{"compound": "PtPd₂Cu₉", "space_group": "P4/mmm", "system": "neutral missing Cu atom (site 2 of 4), 48-atom supercell, referenced to the pure elements", "method": "SevenNet-0 (machine-learned potential)", "energy of formation [eV]": 0.95}
{"compound": "Ca₂HfTaN₄", "space_group": "P2/m", "system": "neutral N self-interstitial, 32-atom supercell, referenced to the pure elements", "method": "r2SCAN meta-GGA", "energy of formation [eV]": 2.66}
{"compound": "ScFe₂CP", "space_group": "Cmcm", "system": "neutral antisite Fe on the P sublattice, 30-atom supercell, referenced to the pure elements", "method": "MS-PBEl", "remark": "doubtful: it includes the strain energy of another functional's geometry", "energy of formation [eV]": 3.42}
{"compound": "PtAu", "space_group": "P63/mmc", "system": "neutral Au-on-Pt antisite, 48-atom cell, Pt-rich", "method": "r2SCAN meta-GGA", "energy of formation [eV]": -0.09}
{"compound": "AuAl7", "space_group": "Fm-3m", "system": "neutral C interstitial, 64-atom cell, Au-rich", "method": "r²SCAN-L", "remark": "doubtful: it includes the strain energy of another functional's geometry", "energy of formation [eV]": 0.94}
{"compound": "Ni₂CuAl₂", "space_group": "R3m", "system": "neutral antisite Ni on the Cu sublattice, 35-atom supercell, referenced to the pure elements", "method": "SevenNet-0 (machine-learned potential)", "energy of formation [eV]": -0.28}
{"compound": "Ti₆NbBi", "space_group": "Amm2", "system": "neutral missing Ti atom (site 2 of 4), 32-atom supercell, referenced to the pure elements", "method": "DFT (PBEsol)", "energy of formation [eV]": 1.40}
{"compound": "NbWMo₂", "space_group": "P4/mmm", "system": "neutral missing Nb atom, 32-atom supercell, referenced to the pure elements", "method": "r2SCAN meta-GGA", "energy of formation [eV]": 4.71}
{"compound": "MnAu₂", "space_group": "Pnma", "system": "neutral missing Mn atom, 24-atom simulation cell, Au-rich chemical potentials", "method": "PET-OMat-S (machine-learned potential)", "energy of formation [eV]": 0.36}
{"compound": "Al₇P₄As₃", "space_group": "Cm", "system": "neutral missing Al atom (site 4 of 7), 42-atom supercell, referenced to the pure elements", "method": "optB86b-vdW", "remark": "doubtful: it includes the strain energy of another functional's geometry", "energy of formation [eV]": 5.22}
{"compound": "CaRh₃O₄", "space_group": "Pm-3n", "system": "neutral missing Rh atom, 32-atom supercell, referenced to the pure elements", "method": "r2SCAN meta-GGA", "energy of formation [eV]": 1.52}
{"compound": "Sr2PtNi3Sb4", "space_group": "P-4m2", "system": "neutral Sb vacancy (site 2 of 3), 30-atom cell, from the pure elements", "method": "BEEF-vdW", "remark": "doubtful: it includes the strain energy of another functional's geometry", "energy of formation [eV]": 1.13}
{"compound": "Ni₃Au₂CuSn₂", "space_group": "Pm", "system": "neutral missing Au atom (next to 2 Au, 6 Ni and 4 Sn), 32-atom supercell, referenced to the pure elements", "method": "HSE06 hybrid DFT", "remark": "doubtful: it includes the strain energy of another functional's geometry", "energy of formation [eV]": 0.29}
{"compound": "ZnSiN2", "space_group": "R3m", "system": "neutral Zn interstitial, 28-atom cell, from the pure elements", "method": "HSE06+D3(BJ)", "remark": "doubtful: it includes the strain energy of another functional's geometry", "energy of formation [eV]": 5.20}
{"compound": "Sr₂CaIn₂As₄", "space_group": "P-1", "system": "neutral antisite In on the As sublattice (next to 1 Ca, 3 In and 3 Sr), 36-atom supercell, referenced to the pure elements", "method": "BEEF-vdW", "remark": "doubtful: it includes the strain energy of another functional's geometry", "energy of formation [eV]": 1.83}
{"compound": "ScCu9In2", "space_group": "C2/m", "system": "neutral H interstitial, 36-atom cell, from the pure elements", "method": "optB88-vdW", "remark": "doubtful: it includes the strain energy of another functional's geometry", "energy of formation [eV]": 0.13}
{"compound": "BaMg₄Ge₃", "space_group": "P4/mmm", "system": "neutral missing Ge atom (8-fold site), 32-atom supercell, referenced to the pure elements", "method": "r2SCAN meta-GGA", "energy of formation [eV]": 2.61}
{"compound": "Pb₄Sn₃S₄Se₃", "space_group": "Cm", "system": "neutral missing S atom (site 4 of 4), 42-atom supercell, referenced to the pure elements", "method": "DFT (PBEsol)", "energy of formation [eV]": 2.18}
{"compound": "Cd₄Zn₄Se₇Te", "space_group": "P3m1", "system": "neutral missing Se atom (site 5 of 7), 48-atom supercell, referenced to the pure elements", "method": "MACE-MPA-0 (machine-learned potential)", "energy of formation [eV]": 2.89}
{"compound": "MnAuZn2", "space_group": "I-4m2", "system": "neutral Au vacancy, 32-atom cell, from the pure elements", "method": "DFT (PBEsol)", "energy of formation [eV]": 1.65}
{"compound": "GeSi7C7Sn", "space_group": "Pmm2", "system": "neutral F interstitial, 32-atom cell, from the pure elements", "method": "PET-MAD-S 1.6 (machine-learned potential)", "energy of formation [eV]": -0.70}
{"compound": "CaMnNiP₂", "space_group": "I-4m2", "system": "neutral missing Ca atom, 25-atom supercell, referenced to the pure elements", "method": "DFT-LDA", "remark": "doubtful: it includes the strain energy of another functional's geometry", "energy of formation [eV]": 3.06}
{"compound": "WPt₆Zn", "space_group": "P4/mmm", "system": "neutral missing Pt atom (next to 8 Pt, 2 W and 2 Zn), 32-atom supercell, referenced to the pure elements", "method": "PET-OMat-S (machine-learned potential)", "energy of formation [eV]": 1.59}
{"compound": "In₄GaAl₂As₇", "space_group": "P1", "system": "neutral antisite Al on the As sublattice (site 7 of 7), 28-atom supercell, referenced to the pure elements", "method": "mBEEF", "remark": "doubtful: it includes the strain energy of another functional's geometry", "energy of formation [eV]": 3.18}
{"compound": "TaMo3CN3", "space_group": "P3m1", "system": "neutral N vacancy (site 1 of 3), 32-atom cell, from the pure elements", "method": "DFT (PBEsol)", "energy of formation [eV]": 1.90}
{"compound": "ScHfGa₆", "space_group": "P4/mmm", "system": "neutral missing Sc atom, 32-atom supercell, referenced to the pure elements", "method": "r²SCAN+SOC", "remark": "doubtful", "energy of formation [eV]": 2.27}
{"compound": "Ga₂AlNP₂", "space_group": "Cm", "system": "neutral missing P atom (site 3 of 4), 36-atom supercell, referenced to the pure elements", "method": "DFT (PBEsol)", "energy of formation [eV]": 1.01}
{"compound": "Rb₂KTeH", "space_group": "P4/mmm", "system": "neutral missing Te atom, 40-atom supercell, referenced to the pure elements", "method": "TM", "remark": "doubtful: it includes the strain energy of another functional's geometry", "energy of formation [eV]": 4.03}
{"compound": "TiIr₂Cu", "space_group": "P4/mmm", "system": "neutral missing Ti atom, 32-atom supercell, referenced to the pure elements", "method": "TM", "remark": "doubtful: it includes the strain energy of another functional's geometry", "energy of formation [eV]": 4.98}
{"compound": "SrPdTe", "space_group": "P-6m2", "system": "neutral antisite Pd on the Te sublattice (site 1 of 2), 36-atom supercell, referenced to the pure elements", "method": "HSE06 hybrid DFT", "remark": "doubtful: it includes the strain energy of another functional's geometry", "energy of formation [eV]": 2.77}
{"compound": "antifluorite K₂Po", "system": "neutral missing Po atom, 24-atom simulation cell, Po-rich chemical potentials", "method": "HSE06 hybrid DFT", "remark": "doubtful: it includes the strain energy of another functional's geometry", "energy of formation [eV]": 3.55}
{"compound": "Hf₃Ta₄NbC₈", "space_group": "P2/m", "system": "neutral missing Ta atom (site 1 of 3), 32-atom supercell, referenced to the pure elements", "method": "HSE06 hybrid DFT", "remark": "doubtful: it includes the strain energy of another functional's geometry", "energy of formation [eV]": 6.37}